r2SCAN+rVV10 gives HfMn2Tl3Te6 [#12] a density of electronic states at εF of 0.30 per eV per atom.

r²SCAN gives CdTlLiO3 [#11] an energy above hull (E_hull) of 48 meV/atom, a cohesive energy (E_coh) of 3.43 eV per atom, a calculated density of 8.30 g cm⁻³ and a SOC-corrected formation energy of -1.207 eV per atom.

r²SCAN predicts that NpCdF6 [#148] has a net magnetic moment μ of 0.38 μB/atom.

r²SCAN predicts that CoYb2H5 [#107] has an unsigned on-site spin magnetic moment (Yb, w/ SOC) of 0.16 μB, an unsigned on-site spin magnetic moment (Co, w/ SOC) of 0.45 μB and a net spin magnetic moment including spin–orbit interaction of 0.15 μB per formula unit.